* Mg₃SiS in Imma: DFT-HSE06 (remark: doubtful: it includes the strain energy of another functional's geometry) energy of formation -0.5 eV/atom
* RbKCdSn in Amm2: DFT-r2SCAN energy of formation -0.3 eV/atom
* Ba4SnP in P4/mmm: DFT-HSE06 (remark: doubtful: it includes the strain energy of another functional's geometry) energy of formation -0.8 eV/atom
* Zn3HgV4O14 in C2: WC (remark: doubtful: it includes the strain energy of another functional's geometry) energy of formation -1.9 eV/atom